* ordered Hf$_{0.5}$Zr$_{0.5}$Bi$_2$ [P2/m, no. 10]: r²SCAN+rVV10 number of electrons in occupied 5d states per Hf atom 3.0, E$_F$-referenced center of mass of the occupied Hf 5d partial DOS -1.70 eV, number of electrons in occupied 4d states per Zr atom 3.1, E$_F$-referenced center of mass of the occupied Zr 4d partial DOS -1.58 eV, number of electrons in occupied 6s states per Bi atom 1.8, E$_F$-referenced center of mass of the occupied Bi 6s partial DOS -10.79 eV
* Cr$_4$AuGaC$_2$ [P-6m2, no. 187]: r²SCAN number of electrons in occupied 3d states per Cr atom 5.0, E$_F$-referenced center of mass of the occupied Cr 3d partial DOS -2.46 eV, number of electrons in occupied 5d states per Au atom 9.6, E$_F$-referenced center of mass of the occupied Au 5d partial DOS -4.58 eV, number of electrons in occupied 4s states per Ga atom 1.2, E$_F$-referenced center of mass of the occupied Ga 4s partial DOS -6.37 eV